Calculations on InSbSeTe2 [C2/m] with PET-MAD-S 1.6+D3(BJ) (machine-learned potential) yield a formation energy per atom of -0.4 eV atom⁻¹.
Calculations on Pt2Te2ClF3 [P1] with rVV10 yield a formation energy per atom of -1.1 eV atom⁻¹.
Calculations on Ba2P [Fm-3m] with rev-vdW-DF2 yield a formation energy per atom of -0.9 eV atom⁻¹.
Calculations on Cs2HgGeSe4 [I-4] with LDA yield a formation energy per atom of -0.7 eV atom⁻¹.
Calculations on CaPdRuSiGe [C2221] with SCAN yield a formation energy per atom of -0.8 eV atom⁻¹.
With LDA, we obtain for CsKLi2Se2 [P4mm] a formation energy per atom of -1.3 eV atom⁻¹.
With PET-MAD-S 1.6 (machine-learned potential), we obtain for Ca3MgCdAl [I4/mmm] a formation energy per atom of -0.2 eV atom⁻¹.
Calculations on WAl [P4/nmm] with HSE06 (remark: doubtful: it includes the strain energy of another functional's geometry) yield a formation energy per atom of -0.1 eV atom⁻¹.